- LuRhGe in Pnma: DFT-r2SCAN elastic constant (C44) 77.0 GPa, elastic constant (C55) 65.6 GPa, elastic constant (C66) 72.1 GPa
- Au6 Ca2 Sr1 in Immm: DFT-r2SCAN (remark: elastically unstable) elastic constant (C11) 58.1 GPa, elastic constant (C12) 46.6 GPa, elastic constant (C13) 39.1 GPa, elastic constant (C22) 101 GPa, elastic constant (C23) 51.6 GPa, elastic constant (C33) 137 GPa
- O5 Sr1 Ti2 in C2: DFT-r2SCAN elastic constant (C11) 224 GPa, elastic constant (C12) 94.6 GPa, elastic constant (C13) 101 GPa, elastic constant (C22) 271 GPa, elastic constant (C23) 112 GPa, elastic constant (C33) 154 GPa
- C12H20N2O2 in C2/c: r²SCAN+rVV10 elastic constant (C11) 16.6 GPa, elastic constant (C12) 5.7 GPa, elastic constant (C13) 8.5 GPa, elastic constant (C22) 20.9 GPa, elastic constant (C23) 8.0 GPa, elastic constant (C33) 18.6 GPa
- SrB4O6F2 in P-1: DFT-r2SCAN elastic constant (C24) -6.5 GPa, elastic constant (C25) -1.8 GPa, elastic constant (C26) -21.6 GPa, elastic constant (C34) -13.4 GPa, elastic constant (C35) -2.0 GPa, elastic constant (C36) -2.9 GPa
- Cu1 Fe1 Sb4 in P2/m: DFT-r2SCAN elastic constant (C11) 107 GPa, elastic constant (C12) 74.0 GPa, elastic constant (C13) 43.1 GPa, elastic constant (C22) 72.5 GPa, elastic constant (C23) 35.5 GPa, elastic constant (C33) 159 GPa
- C24H26N4Ni2O16 in P-1: r²SCAN+rVV10 elastic constant (C24) 2.2 GPa, elastic constant (C25) 2.9 GPa, elastic constant (C26) -2.7 GPa, elastic constant (C34) -1.2 GPa, elastic constant (C35) 4.7 GPa, elastic constant (C36) -2.3 GPa
- Cu1 O14 S2 Te2 Tm2 in P-1: DFT-r2SCAN elastic constant (C44) 38.8 GPa, elastic constant (C55) 53.5 GPa, elastic constant (C66) 33.5 GPa, elastic constant (C14) 6.4 GPa, elastic constant (C15) 2.0 GPa, elastic constant (C16) 10.7 GPa
- Cr6 Ru1 Si1 in Pm-3: DFT-r2SCAN elastic constant (C11) 300 GPa, elastic constant (C12) 31.8 GPa, elastic constant (C44) 112 GPa
- Zn3(BO3)2 in P-1: DFT-r2SCAN elastic constant (C44) 48.4 GPa, elastic constant (C55) 27.7 GPa, elastic constant (C66) 41.5 GPa, elastic constant (C14) -1.0 GPa, elastic constant (C15) -11.7 GPa, elastic constant (C16) -20.4 GPa
- Ag1 C3 N5 O5 in P21/c: DFT-r2SCAN elastic constant (C46) 4.4 GPa
- P1 S2 Te3 Y6 in C2/m: r²SCAN+rVV10 elastic constant (C11) 141 GPa, elastic constant (C12) 39.7 GPa, elastic constant (C13) 55.7 GPa, elastic constant (C22) 141 GPa, elastic constant (C23) 55.9 GPa, elastic constant (C33) 133 GPa
- jadeite (NaAlSi2O6): DFT-r2SCAN elastic constant (C46) 13.0 GPa
- SrDy2O4 in Pnma: DFT-r2SCAN elastic constant (C44) 74.3 GPa, elastic constant (C55) 62.3 GPa, elastic constant (C66) 61.3 GPa
- Ga1 Ti1 V2 in Ama2: DFT-r2SCAN elastic constant (C44) 80.7 GPa, elastic constant (C55) 62.8 GPa, elastic constant (C66) 66.4 GPa
- Cu4 Pt5 W1 in P4/mmm: DFT-r2SCAN elastic constant (C11) 362 GPa, elastic constant (C12) 143 GPa, elastic constant (C13) 197 GPa, elastic constant (C33) 254 GPa, elastic constant (C44) 113 GPa, elastic constant (C66) 72.6 GPa
- Au1 Cu4 Nd1 in F-43m: DFT-r2SCAN elastic constant (C11) 176 GPa, elastic constant (C12) 96.2 GPa, elastic constant (C44) 34.4 GPa
- Ba8AuAs5 in I-4: r²SCAN+rVV10 elastic constant (C16) -1.8 GPa
- Ca3 Mg3 Sr2 in Immm: DFT-r2SCAN elastic constant (C44) 8.9 GPa, elastic constant (C55) 20.0 GPa, elastic constant (C66) 18.8 GPa
- Ag3 Ga8 Sr3 in Immm: DFT-r2SCAN elastic constant (C11) 117 GPa, elastic constant (C12) 45.3 GPa, elastic constant (C13) 29.8 GPa, elastic constant (C22) 87.3 GPa, elastic constant (C23) 45.2 GPa, elastic constant (C33) 99.8 GPa
- Ir1 Ru1 S4 in P21/c: DFT-r2SCAN elastic constant (C11) 386 GPa, elastic constant (C12) 78.7 GPa, elastic constant (C13) 79.5 GPa, elastic constant (C22) 381 GPa, elastic constant (C23) 75.7 GPa, elastic constant (C33) 377 GPa
- In2 La8 Pt1 in C2/m: DFT-r2SCAN elastic constant (C11) 59.2 GPa, elastic constant (C12) 27.1 GPa, elastic constant (C13) 32.9 GPa, elastic constant (C22) 72.3 GPa, elastic constant (C23) 31.1 GPa, elastic constant (C33) 73.2 GPa
- Bi1 F4 Li1 in I41/a: DFT-r2SCAN elastic constant (C16) 11.1 GPa
- Ca3Ni4Zn2 in C2/m: DFT-r2SCAN elastic constant (C11) 102 GPa, elastic constant (C12) 38.7 GPa, elastic constant (C13) 42.4 GPa, elastic constant (C22) 145 GPa, elastic constant (C23) 57.9 GPa, elastic constant (C33) 128 GPa